Simulation summary

Task: estimate the PBEsol result for the (110) face of TiAu4 (space group I4/m, tetragonal) (13.7 Å thick film).
Answer: mean density of states in a window of roughly ±0.2 eV centred on E_F 0.540 states/eV per atom

Q: What does HSE06@PBE give for the (100) surface of KNaSe (space group Pnma) (8.1 Å film)?
A: The electron affinity (EA) is 1.65 eV.

Q: What does LDA give for In2SeS (space group Pmn21, orthorhombic)?
A: The conduction-band effective mass is 0.21 m₀.

Task: estimate the PBEsol result for SnSi3Ge4 (space group P-43m, cubic).
Answer: bulk modulus K 73 GPa

Q: What does HSE06 give for a (110)-oriented film of SiS2 (approx. thickness 14 Å, Se instead of the outermost S)?
A: The calculated energy band gap is 3.10 eV.

Q: What does PBE give for GaAl5As2P4 (space group Pm, monoclinic) (remark: doubtful)?
A: The conduction-band effective mass is 0.34 m₀.

Task: estimate the PBEsol result for Pt2IrNiSi4 (space group Pm, monoclinic).
Answer: mean density of states in a window of roughly ±0.4 eV centred on E_F 0.243 states/eV per atom

Task: estimate the PBEsol result for the (100) face of Al5P3As2 (space group Imm2, orthorhombic) (3.9 Å thick film).
Answer: mean nearest-neighbour (NN) spacing 2.324 Å, film thickness measured between the outermost atomic centers 2.755 Å and minimum atomic pair distance r_min 2.295 Å

Q: What does r²SCAN give for a neutral hafnium monovacancy (VHf) in HfZrO4 (space group P-421m, tetragonal) (simulation box of 24 atoms)?
A: The net spin magnetic moment per cell is 4 Bohr magnetons and the largest on-site spin moment is 0.862 Bohr magnetons.

Q: What does rev-vdW-DF2 give for a nanosheet of GeSb2Se2Te2 (space group R3m, rhombohedral) (1L) (remark: doubtful)?
A: The electron affinity (EA) is 4.94 eV.

Q: What does PET-OMat-S (machine-learned potential) give for FePtNi2 (space group Pmmm, orthorhombic)?
A: The volume per atom is 12.4 Å^3/atom.

Task: estimate the PW91 result for a neutral germanium monovacancy (VGe) (site 2 of 2) in Ge2SiN4 (space group Cc, monoclinic) (28-atom simulation cell, with respect to the elemental phases) (remark: doubtful: it includes the strain energy of another functional's geometry).
Answer: formation enthalpy 7.02 eV